Computed values

CdHg3Te4 (Pm-3m) by PBE -> N(E) within ~0.4 eV of E_F 0.454 states/eV per atom
β-TiCl3, C(i)^×, periodic cell with 24 atoms by PBEsol -> N(E) within ~0.4 eV of E_F 0.363 states/eV per atom, total magnetization of the cell 0.000 Bohr magnetons, largest local spin magnetic moment μ_spin 0.001 Bohr magnetons
cubic TiMo (Pm-3m), Ta(Mo), 1/16 substitution by LAK -> N(E) within ~0.4 eV of E_F 1.414 states/eV per atom
trigonal InAlPSb (P3m1) by PBE+D3(BJ) -> N(E) within ~0.4 eV of E_F 0.121 states/eV per atom
trigonal InGa2Bi3 (P3m1), Sn(Ga) (site 1 of 2), 25% Sn-doped by WC -> N(E) within ~0.4 eV of E_F 0.254 states/eV per atom
tetragonal CSi3 (P-4m2) by PBE+D3(BJ) -> N(E) within ~0.4 eV of E_F 0.141 states/eV per atom
hexagonal MoRuN2 (P63/mmc) by rSCAN -> N(E) within ~0.4 eV of E_F 0.732 states/eV per atom
trigonal VAlBi (P3112) by TPSS -> N(E) within ~0.4 eV of E_F 0.545 states/eV per atom, spin polarisation in the vicinity of the Fermi level 7.35 %, largest local spin magnetic moment μ_spin 0.944 Bohr magnetons
rhombohedral BiRuO3 (R3c), Bi(Ru)^×, periodic cell with 30 atoms by PBEsol -> N(E) within ~0.4 eV of E_F 0.438 states/eV per atom
hexagonal TaMoS4 (P-6m2), N(S) (next to 3 Mo), 1/16 substitution by PBE+D3(BJ) -> N(E) within ~0.4 eV of E_F 0.377 states/eV per atom
trigonal TiW3C2N2 (P3m1), Si(C) (next to 6 W), 1/8 substitution by PBE -> N(E) within ~0.4 eV of E_F 0.340 states/eV per atom
fluorite-type Al2Cu, Sn(Al), 1/16 substitution by LDA -> N(E) within ~0.4 eV of E_F 0.279 states/eV per atom
orthorhombic TiTaSiGe (Pmm2), Al(Ge), 12.5% Al-doped by rev-vdW-DF2 -> N(E) within ~0.4 eV of E_F 0.515 states/eV per atom
cubic SrRh2 (Fd-3m), C(i)^×, periodic cell with 24 atoms by rVV10 -> N(E) within ~0.4 eV of E_F 1.003 states/eV per atom
orthorhombic RhPtO4 (Cmmm) by RPBE -> N(E) within ~0.4 eV of E_F 0.540 states/eV per atom
Ge3C (P63mc), neutral Cu interstitial, 32-atom cell by PBE+D3 -> N(E) within ~0.4 eV of E_F 0.205 states/eV per atom
MoNiP (P-62m), As substituting for P (3-fold site), 16.7% As by PBE -> N(E) within ~0.4 eV of E_F 0.664 states/eV per atom
CdSnAs2 (R-3m) by RPBE -> N(E) within ~0.4 eV of E_F 0.500 states/eV per atom
hexagonal Be5Zr (P6/mmm), B(i)^×, periodic cell with 54 atoms by PBE -> N(E) within ~0.4 eV of E_F 0.265 states/eV per atom
orthorhombic ordered W0.5Mo0.5N (Pmm2) by r2SCAN -> N(E) within ~0.4 eV of E_F 0.529 states/eV per atom
trigonal Sr3ZrTiRuO9 (P3m1), La(Sr) (site 2 of 3), 11.1% La-doped by r2SCAN -> N(E) within ~0.4 eV of E_F 0.177 states/eV per atom, spin polarisation in the vicinity of the Fermi level -98.69 %, total magnetization of the cell 5 Bohr magnetons, largest local spin magnetic moment μ_spin 0.968 Bohr magnetons
orthorhombic GeCu2O4 (Fddd) by PBE+D3 -> N(E) within ~0.4 eV of E_F 0.505 states/eV per atom
tetragonal Na2Au (I4/mcm), Ag(Na), 1/16 substitution by LDA -> N(E) within ~0.4 eV of E_F 0.284 states/eV per atom
hexagonal ordered Ta0.5Nb0.5P (P-6m2) by LAK -> N(E) within ~0.4 eV of E_F 0.499 states/eV per atom
trigonal CoCuSn2 (P-3m1), Zn(Co), 16.7% Zn-doped by PBEsol -> N(E) within ~0.4 eV of E_F 0.592 states/eV per atom
Ti2WMoS8 (Pmm2) by LDA (remark: doubtful: the average over energy may be far from the value at the Fermi level itself, and can even change the other way) -> N(E) within ~0.4 eV of E_F 0.546 states/eV per atom
orthorhombic Cr2AlB2 (Cmmm) by WC -> N(E) within ~0.4 eV of E_F 0.506 states/eV per atom
tetragonal Sr2TiRuO6 (P4/mmm), N(O) (next to 2 Ru), 16.7% N-doped by vdW-DF-cx -> N(E) within ~0.4 eV of E_F 0.281 states/eV per atom
hexagonal Mg3Au (P63/mmc), at a (0001) biaxial strain of -0.8% by PW91 -> N(E) within ~0.4 eV of E_F 0.293 states/eV per atom
monoclinic TaWAs4 (Cm), As(W)^×, periodic cell with 36 atoms by r2SCAN -> N(E) within ~0.4 eV of E_F 0.295 states/eV per atom
SiSn (I-4m2), B substituting for Si (next to 4 Si), 6.67% B by PBE (remark: doubtful) -> N(E) within ~0.4 eV of E_F 0.186 states/eV per atom
Mo6PtAl (Pm-3) by PBEsol -> N(E) within ~0.4 eV of E_F 0.651 states/eV per atom